{"formula": "otherwise hydrogen-terminated Si(001) 2x1 surface", "case": "reaction SiCl4(g) → SiCl3* + Cl* (dissociative adsorption) at the two atoms of one dimer (bare Si and bare Si), 2.36 nm² slab cell", "xc": "transition-state theory on HSE06-D3(BJ)//r2SCAN+rVV10", "remark": "r2SCAN+rVV10 missed its lab check on barriers", "log10 of the rate coefficient in s⁻¹ for crossing the barrier out of the adsorbed state at 800 °C": 10.7, "log10 of the rate coefficient in s⁻¹ for crossing the barrier out of the adsorbed state at 1000 °C": 10.9}
{"formula": "H-covered Si(001)-2×1, with one Ge atom just under the site", "case": "reaction Si2H6(g) + H* → SiH3* + SiH4(g) (exchange with a surface group; the molecule's Si atom gives one of its own H atoms to the leaving group, and takes the surface's) at a surface Si atom, 2.36 nm² cell", "xc": "transition-state theory on HSE06-D3(BJ)//r2SCAN+rVV10", "remark": "not checked against measurements", "log10 of the rate coefficient in s⁻¹ for crossing the barrier out of the adsorbed state at 800 °C": 4.0, "log10 of the rate coefficient in s⁻¹ for crossing the barrier out of the adsorbed state at 1000 °C": 5.4}